r2SCAN ΔSCF gives a Cl-for-O substitution (Cl_O) in monoclinic zirconium(IV) oxide in P2_1/c, no. 14 (charge -1, on the O site with 3 Zr at 2.05 to 2.16 Å, atom: Zr with 6 O at 2.14 to 2.25 Å and 1 Cl at 2.44 Å, 2.4 Å from the defect) (remark: such values missed their lab check, which had only other elements; less sure, as charge may have moved towards the hole) a core-level Zr 3d binding-energy shift (relative to the perfect crystal) of -2.39 eV and a final-state (screening) part of the Zr 3d shift (relative to the perfect crystal) of -1.43 eV.
LDA on r2SCAN+rVV10 geometries predicts that a tetragonal P4mm BaTiO3(001) ferroelectric capacitor with Ir(001) electrodes under short-circuit boundary conditions (16 cation planes thick, ending in TiO2 below and BaO above, fcc Ir strained to fit the film, abrupt single-domain model, polarized toward the top interface) (remark: not checked against measurements; a band edge may be pinned at the Fermi level) has an out-of-plane electric field in the film (negative if it opposes the polarization) of 1.3 MV/cm.
r2SCAN meta-GGA gives a Ga atom (bonded to 4 O; 2.78 Å from the defect) at interstitial H (charge +1; as a hydroxyl; nearest metals Zn at 2.5 Å, Zn at 2.7 Å, In at 2.7 Å, Zn at 2.7 Å and Ga at 2.8 Å) in amorphous 1:3:6 indium-gallium-zinc oxide (remark: not checked against measurements; a learned potential made the glass; includes a lasting rearrangement of the glass; without the cell's charged background, about 0.2 eV higher per unit of positive charge; with the core hole its sign may differ) an initial-state Ga 1s binding-energy shift (relative to its element's mean in the defect-free film) of -0.33 eV and an initial-state Ga 1s binding-energy shift (relative to the same atom without the defect) of 0.01 eV.
HSE06 hybrid DFT gives a Hf-for-C substitution (Hf_C) in zincblende carborundum (neutral charge state, relaxed off-site Hf, interstitial-vacancy-like configuration) (remark: from a small supercell, whose images affect the defect strongly) a distance from Hf to C (the 3 nearest C among the neighbors of Hf and of its starting site) of 2.33 Å, a stretching force constant between Hf and C (the 3 nearest C among the neighbors of Hf and of its starting site) of 6.0 eV/Å², a distance from Hf to Si (the 3 nearest Si among the neighbors of Hf and of its starting site) of 2.33 Å, a stretching force constant between Hf and Si (the 3 nearest Si among the neighbors of Hf and of its starting site) of 17.3 eV/Å², a distance from Hf to Si (the 4th nearest Si among the neighbors of Hf and of its starting site) of 2.72 Å and a stretching force constant between Hf and Si (the 4th nearest Si among the neighbors of Hf and of its starting site) of 4.6 eV/Å².
ωB97M-V//ωB97X-D3(BJ) gives gaseous AlH2I (name: dihydridoiodoaluminium) a change in the cation's energy on relaxing from the neutral's geometry of -0.28 eV and a change in the anion's energy on relaxing from the neutral's geometry of -0.50 eV.
B2GP-PLYP-D3(BJ)//ωB97X-D3(BJ) predicts that gaseous GaF3(thf) (name: trifluoro(tetrahydrofuran)gallium) (remark: not checked against measurements) has a vertical ionization energy of 11.84 eV, an adiabatic ionization energy (the cation is in loosely held pieces) of 10.49 eV, an adiabatic electron affinity (the anion is in loosely held pieces) of 0.69 eV and an anion vertical detachment energy (the anion is in loosely held pieces) of 3.60 eV.
ωB97M-V//ωB97X-D3(BJ) gives Br loss from TeBr(NH2)⁺ to give Te(NH2)⁺ in the gas phase (remark: not checked against measurements; a ground state's spin is unsure) a dissociation energy at 0 K of 2.08 eV.
DFT (PBEsol) predicts that the fcc Cu(001) / Al-terminated θ-CuAl2(001) junction (listed from the bottom up, matched at 29:5 surface cells, strained by up to 0.7%, each crystal's close-packed rows turned from the last one's by 3°) (remark: the same calculation in r2SCAN missed its lab check; an idealized interface) has a work of adhesion (between the lower Cu and the upper CuAl2) of 2.59 J/m².
optB88-vdW//rev-vdW-DF2 predicts that atomic bromine overlayer on the molybdenum (110) surface (1.12 nm² surface supercell) has a mean formation energy per adsorbate (8.0 per nm², against Br2(g)) of -2.49 eV, a mean formation energy per adsorbate (8.9 per nm², against Br2(g)) of -2.33 eV and a mean formation energy per adsorbate (10.7 per nm², against Br2(g)) of -2.01 eV.
r2SCAN + SOC predicts that Zr2PdSb3 in P-4m2, no. 115 (r2SCAN-optimized geometry) has a ballistic conductance per area (across the (001) plane) of 0.150 ×10¹⁵ S/m², a ballistic conductance per area (across the (100) plane) of 0.462 ×10¹⁵ S/m², a ballistic conductance per area (across the (110) plane) of 0.401 ×10¹⁵ S/m², a ballistic conductance per area (across the (101) plane) of 0.427 ×10¹⁵ S/m² and a ballistic conductance per area (across the (111) plane) of 0.387 ×10¹⁵ S/m².
r2SCAN meta-GGA gives an O atom (bonded to 4 In at 2.09 to 2.30 Å) in amorphous 10:1:1 indium-gallium-zinc oxide (quenched structure 3, no defects) (remark: such values missed their lab check; a learned potential made the glass) a quadrupole coupling C_Q of ¹⁷O of -2.81 MHz and a field-gradient asymmetry η of 0.49.
HSE06 ΔSCF on r2SCAN geometries gives an In atom (with a share of the trapped electrons; neighbours O at 2.15, 2.16, 2.16, 2.33 and 2.37 Å; nearest metal Zn at 2.76 Å; 2.1 Å from the defect) at an O vacancy (charge 0; the missing O was bonded to 2 In and 2 Zn; nearest metals Zn at 1.7 Å, In at 1.8 Å, In at 2.1 Å, Zn at 2.9 Å and Zn at 3.5 Å) in amorphous In-Zn oxide (In:Zn = 1:2) (remark: not checked against measurements; a learned potential made the glass; it may ionize in a larger cell) a core-level In 3d binding-energy shift (relative to its element's mean in the defect-free film) of -0.27 eV.
HSE06 ΔSCF on r2SCAN+rVV10 geometries gives a Si atom (bonded to 2 H and 2 Cl, and to O of the surface) of intact adsorbed SiH2Cl2 on hydroxylated α-Al2O3(0001), with 15.3 bridging OH per nm² (coverage 0.73 per nm²) (remark: not checked against measurements; a bond of the surface opens) a core-level Si 2p3/2 binding-energy shift (relative to Si bonded to 2 H and 2 Cl in gaseous SiH2Cl2) of -2.47 eV.
r2SCAN meta-GGA predicts that indium monophosphide in F-43m, no. 216 ([11-2] shear on (111) at fixed hydrostatic p = 8 GPa, other σ_ij relaxed, σ and ε taken with respect to the unsheared state at p) has a strain enthalpy (at 21% shear strain) of 57.3 meV/atom, a strain enthalpy (at 24.5% shear strain) of 73.4 meV/atom, a strain enthalpy (at 28% shear strain) of 90.1 meV/atom, a strain enthalpy (at 31.5% shear strain) of 106.9 meV/atom and a strain enthalpy (at 35% shear strain) of 123.2 meV/atom.
r2SCAN+rVV10 gives the etch step (*Ge)(*Si)SiCl2 → the surface without it + SiCl2(g) (SiCl2 leaving; once the site has reacted with 1 Cl2) on Si0.5Ge0.5(100)-(2×1), with one Cl on each dimer atom (1.22 nm² cell) (remark: not checked against measurements; includes the strain of a crowded layer; one random arrangement of the alloy) a reaction energy (to the adsorbed products, before desorption) of 1.66 eV.
RPBE//rev-vdW-DF2 gives CH3C(CH)CH2(ads) → CH3C(CH)CH(ads) + H(ads) on the W(110) surface an activation barrier from the adsorbed reactant of 0.36 eV.
LAK on r2SCAN geometries predicts that an In atom (bonded to 6 O at 2.10 to 2.42 Å) in amorphous InGaZnO4 with a low mass density of 4.75 g cm⁻³ (quenched structure 1, no defects) (remark: such values missed their lab check, which had only other elements; a learned potential made the glass) has a quadrupole coupling C_Q of ¹¹⁵In of 187 MHz.
PBEsol ΔSCF on r2SCAN+rVV10 geometries predicts that an Al atom (bonded to 3 Cl, and to O of the surface) of intact adsorbed AlCl3 on α-cristobalite SiO2(101) with 4.9 single silanols per nm² (coverage 0.61 per nm²) (remark: not checked against measurements) has a core-level Al 2p3/2 binding-energy shift (relative to Al bonded to 3 Cl in gaseous AlCl3) of -1.62 eV.
r2SCAN+rVV10//rev-vdW-DF2 predicts that CH3CH2CH3(ads) → CH3CH2CH2(ads) + H(ads) on Al3Sc(111) with mixed Al/Sc termination (remark: the same calculation in rev-vdW-DF2 missed its lab check) has an activation barrier from the adsorbed reactant of 1.40 eV and an energy of the transition state relative to the gas-phase reactant of 1.00 eV.
rev-vdW-DF2 gives one bismuth atom on free-standing monolayer 1H-TaS2 with oxygen in place of one sulfur of the upper face (initial adsorption site, atom arriving from below) (remark: the same calculation in r2SCAN+rVV10 missed its lab check) a height above the sheet's mid-plane of -3.16 Å.
DFT (PBEsol) predicts that O at N's lattice site in an m-ZrO2(010) stack between TiN(001) electrodes (4.2 Å deep in the electrode from interface 1, site with 6 Ti nearest neighbours, areal density 9.2×10¹³ cm⁻²) (remark: one site in one model; the oxide holds a little charge at the Fermi level; only its sign was checked against measurements) has a shift of the electron barrier (positive if the effective work function rises) of 0.01 eV.
rev-vdW-DF2 predicts that Ta(C2H4)I4(ads) → TaI4(ads) + C2H4(ads) on Al3Ta(110) with Al termination has a Ta-C distance in the transition state (breaking bond) of 3.39 Å, a magnitude of the transition state's imaginary frequency (rigid slab) of 30 cm-1, a net Bader charge on the adsorbate in the transition state of -2.63 e and a zero-point correction to the forward barrier of -0.02 eV.
RPBE//rev-vdW-DF2 predicts that CO2* → CO* + O* on Rh(111) precovered with 9.9 O/nm² (1.01 nm² surface supercell) (remark: the layer rearranges into a higher form than its reference, and a lower one may exist; the search may have missed a lower arrangement of the layer; the reactant is unbound in this method, so this means little) has an activation barrier from the adsorbed reactant of 2.88 eV.
r2SCAN+rVV10//rev-vdW-DF2 gives IrO(CH2CHCH2)(ads) → Ir(CH2CHCH2)(ads) + O(ads) on the Ir(111) surface (remark: the same calculation in rev-vdW-DF2 missed its lab check) an activation barrier from the adsorbed reactant of 0.40 eV.
rev-vdW-DF2 gives cyclo[CH(SiI3)CHCHCHCH] adsorbate on the Si-terminated (111) surface of CoSi2 a zero-point energy change on adsorption of 0.01 eV, a net Bader charge on the adsorbate of -0.97 e, a work function change on adsorption (one adsorbate per 1.12 nm²) of -0.28 eV and a highest harmonic wavenumber of the adsorbate of 3108 cm-1.
B2GP-PLYP-D3(BJ)//ωB97X-D3(BJ) gives gaseous Al(NH2)3 (name: triamidoaluminium) (remark: not checked against measurements) an adiabatic ionization energy of 8.96 eV.
r2SCAN+rVV10 predicts that the reaction Hf(acac)3* + F* + Hacac(g) → Hf(acac)4* + HF(g) at the added Hf atom (originally bonded to 6 F) on HfF4(100) with a single extra HfF4 formula unit (surface unit cell of 1.52 nm²) (remark: not checked against measurements; a state may be metastable; crowded by its periodic images) has a reaction energy of the ligand's uptake of 0.80 eV.
r2SCAN meta-GGA predicts that a defect pair of substitutional Sb and H at an interstitial site (Sb_Ge–H_i) in diamond-cubic germanium (at the measured lattice, charge 0, C3v symmetry, atom: the defect's H, with 1 Ge as neighbours) (remark: the cell may be too small) has an on-site force constant (stiffest axis, with all other atoms held) of 11.0 eV/Å², an on-site force constant (middle axis, with all other atoms held) of 2.11 eV/Å², an on-site force constant (softest axis, with all other atoms held) of 2.10 eV/Å² and a harmonic zero-point energy with H less that with D of 58 meV.
LAK on r2SCAN geometries predicts that an In atom (bonded to 4 O; 3.91 Å from the defect) at interstitial H (charge -1; as a hydroxyl; nearest metals Zn at 2.4 Å, Zn at 2.6 Å, Ga at 2.7 Å, In at 2.8 Å and In at 2.8 Å) in amorphous 4:2:3 indium-gallium-zinc oxide (remark: such values missed their lab check, which had only other elements; a learned potential made the glass; metals trap two of the electrons, and in HSE06 such forms are almost never as stable as charge +1) has a quadrupole coupling C_Q of ¹¹⁵In of -298 MHz.
HISS predicts that a triply Si-backbonded Si dangling-bond defect with additional F close to where Si2N2O meets the (001) face of silicon (located in Si, interface 2 at a distance of 1.0 Å) (remark: one site in one model; shallow levels aren't counted; a lower structure may be missing) has a stable charge across the gap of Si of 0.00 e.
r2SCAN+rVV10 predicts that an O dangling bond (backed by one Hf) near the interface of amorphous HfO2 on monolayer MoS2 (2.0 Å into the amorphous HfO2 from interface 1) (remark: one site in one model; shallow levels aren't counted) has a stable charge with the Fermi level at the VBM of monolayer MoS2 of 1 e and a stable charge with the Fermi level at the CBM of monolayer MoS2 of -1 e.
r2SCAN with semicore states predicts that an O atom (bonded to 2 In and 1 Ga at 1.84 to 2.21 Å) (the higher in coupling of 2 such) in a-In-Ga-O (cation ratio In:Ga = 1:2) (quenched structure 2, no defects) (remark: such values missed their lab check; a learned potential made the glass) has a quadrupole coupling C_Q of ¹⁷O of 5.13 MHz.